HSE06 on r2SCAN geometries run on non-crystalline InGaZnO4 formed by cooling at 270 kelvin per picosecond, O atom (bonded to 3 In; 2.87 Å from the defect) at an O vacancy (charge 0; the missing O was bonded to 1 In and 2 Zn; nearest metals Zn at 1.7 Å, Zn at 1.7 Å, In at 2.5 Å, Ga at 3.6 Å and Zn at 3.6 Å) (remark: such values missed their lab check; a learned potential made the glass) finished: quadrupole coupling C_Q of ¹⁷O = 5.61 MHz
r2SCAN with semicore states run on amorphous phase of In-Ga-Zn-O with 3:1:2 cation stoichiometry, O atom (bonded to 2 In and 1 Zn at 1.92 to 2.11 Å), melt-quench model no. 5, without defects (remark: such values missed their lab check; a learned potential made the glass) finished: quadrupole coupling C_Q of ¹⁷O = 5.45 MHz
DFT (r2SCAN) run on amorphous phase of In-Ga-Zn-O with 1:3:2 cation stoichiometry, O atom (bonded to 1 In, 1 Ga and 1 Zn at 1.83 to 2.16 Å), melt-quench model no. 2, without defects (remark: such values missed their lab check; a learned potential made the glass) finished: quadrupole coupling C_Q of ¹⁷O = 4.67 MHz, field-gradient asymmetry η = 0.37
HSE06 on r2SCAN geometries run on amorphous In-Ga-Zn oxide (In:Ga:Zn = 5:1:6), O atom (bonded to 2 In and 2 Zn; 2.71 Å from the defect) at interstitial H (charge -1; as H on metal; nearest metals Zn at 1.7 Å, Zn at 1.8 Å, In at 2.6 Å, In at 2.9 Å and Ga at 3.0 Å) (remark: such values missed their lab check; a learned potential made the glass; usually not the lowest form at this charge) finished: quadrupole coupling C_Q of ¹⁷O = 2.29 MHz
LAK on r2SCAN geometries run on amorphous phase of In-Ga-Zn-O with 2:1:2 cation stoichiometry, O atom (bonded to 3 In and 1 Zn; 2.68 Å from the defect) at an O vacancy holding one H (charge -1; as H on metal; the missing O was bonded to 2 In and 2 Zn; nearest metals Zn at 2.0 Å, In at 2.1 Å, In at 2.3 Å, Zn at 2.4 Å and Ga at 2.7 Å) (remark: such values missed their lab check; a learned potential made the glass; it may ionize in a larger cell; metals trap two of the electrons, and in HSE06 such forms are almost never as stable as charge +1) finished: quadrupole coupling C_Q of ¹⁷O = -2.61 MHz
HSE06 on r2SCAN geometries run on amorphous phase of In-Ga-Zn-O with 1:1:4 cation stoichiometry, O atom (bonded to 1 Ga and 3 Zn; 3.79 Å from the defect) at interstitial H (charge -1; as H on metal; nearest metals Zn at 1.7 Å, In at 1.9 Å, Zn at 2.5 Å, In at 2.9 Å and Zn at 3.2 Å) (remark: such values missed their lab check; a learned potential made the glass; usually not the lowest form at this charge) finished: quadrupole coupling C_Q of ¹⁷O = 1.72 MHz
LAK on r2SCAN geometries run on amorphous phase of In-Ga-Zn-O with 1:4:1 cation stoichiometry, O atom (bonded to 2 Ga and 1 Zn; 3.95 Å from the defect) at interstitial H (charge -1; as a hydroxyl; nearest metals Ga at 2.4 Å, Ga at 2.4 Å, Ga at 2.5 Å, In at 2.7 Å and In at 2.9 Å) (remark: such values missed their lab check; a learned potential made the glass; metals trap two of the electrons, and in HSE06 such forms are almost never as stable as charge +1; includes a lasting rearrangement of the glass; the sign means little, as η is near 1) finished: quadrupole coupling C_Q of ¹⁷O = -5.38 MHz
LAK on r2SCAN geometries run on amorphous phase of In-Ga-Zn-O with 10:1:1 cation stoichiometry, O atom (bonded to 4 In at 2.15 to 2.32 Å), melt-quench model no. 2, without defects (remark: such values missed their lab check; a learned potential made the glass) finished: quadrupole coupling C_Q of ¹⁷O = 1.61 MHz
DFT (r2SCAN) run on amorphous In-Ga oxide (In:Ga = 3:1), O atom (bonded to 1 In and 3 Ga at 1.90 to 2.50 Å), defect-free, quenched sample 2 (remark: such values missed their lab check; a learned potential made the glass) finished: quadrupole coupling C_Q of ¹⁷O = 4.48 MHz, field-gradient asymmetry η = 0.76
HSE06 on r2SCAN geometries run on amorphous phase of In-Ga-Zn-O with 4:2:3 cation stoichiometry, O atom (bonded to 2 In, 1 Ga and 1 Zn; 3.15 Å from the defect) at an O vacancy (charge +2; the missing O was bonded to 1 In, 1 Ga and 2 Zn; nearest metals Zn at 2.3 Å, Zn at 2.3 Å, Ga at 2.9 Å, Ga at 3.2 Å and In at 3.7 Å) (remark: such values missed their lab check; a learned potential made the glass; includes a lasting rearrangement of the glass) finished: quadrupole coupling C_Q of ¹⁷O = -3.51 MHz
DFT (r2SCAN) run on amorphous Ga-Zn oxide (Ga:Zn = 1:1), O atom (neighbours Ga at 1.83 Å (which has 4 O), Ga at 1.85 Å (4 O), Zn at 1.99 Å (4 O); 2.5 Å from the defect) at interstitial H (charge -1; as H on metal; nearest metals Zn at 1.6 Å, Zn at 1.9 Å, Ga at 2.2 Å, Ga at 3.0 Å and Ga at 3.1 Å) (remark: such values missed their lab check; a learned potential made the glass; usually not the lowest form at this charge) finished: quadrupole coupling C_Q of ¹⁷O = 5.35 MHz, field-gradient asymmetry η = 0.58
HSE06 on r2SCAN geometries run on amorphous In-Ga-Zn oxide (In:Ga:Zn = 2:2:1), O atom (bonded to 3 In; to 3 In and 1 Zn without the defect; 3.98 Å from the defect) at interstitial H (charge -1; as a hydroxyl; nearest metals Zn at 2.5 Å, In at 2.7 Å, Zn at 2.7 Å, In at 3.0 Å and Ga at 3.1 Å) (remark: such values missed their lab check; a learned potential made the glass; metals trap two of the electrons, and in HSE06 such forms are almost never as stable as charge +1) finished: quadrupole coupling C_Q of ¹⁷O = 4.57 MHz
HSE06 on r2SCAN geometries run on a-InZnO (In:Zn = 1:2), O atom (bonded to 1 In and 3 Zn at 1.93 to 2.14 Å), melt-quench model no. 1, without defects (remark: such values missed their lab check; a learned potential made the glass) finished: quadrupole coupling C_Q of ¹⁷O = -4.52 MHz
HSE06 on r2SCAN geometries run on a-GaZnO (Ga:Zn = 1:5), O atom (bonded to 4 Zn; 3.03 Å from the defect) at an O vacancy (charge 0; the missing O was bonded to 2 Ga and 1 Zn; nearest metals Ga at 1.4 Å, Ga at 1.6 Å, Zn at 1.7 Å, Zn at 3.3 Å and Zn at 3.4 Å) (remark: such values missed their lab check; a learned potential made the glass) finished: quadrupole coupling C_Q of ¹⁷O = 2.14 MHz
LAK on r2SCAN geometries run on non-crystalline Ga2O3, O atom (bonded to 4 Ga; to 3 Ga without the defect; 2.28 Å from the defect) at an O vacancy holding two H (charge +2; as one H on metal and a hydroxyl; the missing O was bonded to 3 Ga; nearest metals Ga at 1.8 Å, Ga at 1.9 Å, Ga at 2.2 Å, Ga at 2.8 Å and Ga at 2.9 Å) (remark: such values missed their lab check; a learned potential made the glass) finished: quadrupole coupling C_Q of ¹⁷O = -3.67 MHz
LAK on r2SCAN geometries run on a-InGaO (In:Ga = 2:1), O atom (bonded to 1 In and 2 Ga at 1.84 to 2.07 Å), melt-quench model no. 1, without defects (remark: such values missed their lab check; a learned potential made the glass) finished: quadrupole coupling C_Q of ¹⁷O = 4.90 MHz